Computed values

AgCuBr₂ (R3̄m, rhombohedral) by PET-OMat-S (machine-learned potential) -> average volume per atom 22 Å3/atom
La₂AlAs₃ (P6̄m2, hexagonal), at 2 GPa by DFT (PBEsol) -> electronic DOS in a window of about ±0.2 eV centered on the Fermi energy 0.525 states/eV per atom
ZrNb₅CN₅ (P4mm, tetragonal) by PET-OMat-S (machine-learned potential) -> heat of formation -1.0 eV/atom
ScBN2 (Cm) by rev-vdW-DF2 -> Sc-site bond distance averaged over the first neighbor shell 2.163 Å
ScAlIn2O6 (R3), -3% uniaxial strain along [0001] by DFT (PBEsol) -> a-axis lattice constant 5.312 Å, cell length c 13.57 Å, mass density 5.973 g/cc, ⟨dNN⟩ 1.977 Å, minimum distance from Sc to its nearest neighbors 2.040 Å, longest Sc–neighbour distance in the first coordination sphere 2.174 Å
ZrTi₂N₃ (P3̄m1, trigonal), +0.75% uniaxial strain along [0001] by LAK -> computed Eg 0.0 eV
SiO2 (P1), -3.6% biaxial strain in the (001) plane, other dimensions held by PET-MAD-S 1.6 (machine-learned potential) -> total energy per atom referenced to zero strain 14.59 meV per atom, mean in-plane normal stress in the tension-positive convention -3.414 GPa
KCuCrN₂ (P4̄m2, tetragonal), on the lattice of KCuWN2 by DFT (PBE) -> ⟨dNN⟩ 2.214 Å, average nearest-neighbor distance at the 4-coordinate Cr site 2.036 Å